Calculated properties

CsNiO2 (Cmcm), ferromagnetic configuration; HSE06; maximum local spin moment 0.551 Bohr magnetons
FeNbGe2 (Pmmn), spins up-down-up-down; PBEsol; maximum local spin moment 1.746 Bohr magnetons; average DOS within approximately ±0.4 eV of the Fermi level 1.016 states/eV per atom
CrNiSi (Pnma), spins up-up-down-down; HSE06; maximum local spin moment 3.057 Bohr magnetons
MoTlOCl4 (C2), uniaxial strain ∥ [001]: +1%; HSE06; maximum local spin moment 0.861 Bohr magnetons